Simulation summary

Na3VO4 (I-42m) by DFT-r2SCAN -> ε(0) 5.0
trigonal Hg2MgSeTe2 (P3m1) by PET-OMat-S (machine-learned potential) -> compression modulus 36 GPa